Computed values

PdSi2 (Fm-3m)
functional: r2SCAN
root mean square Fermi velocity: 8.95 10⁵ m/s
plasma frequency ωp along a: 5.98 eV
plasma frequency along the b axis: 5.98 eV
unscreened plasma frequency along c: 5.98 eV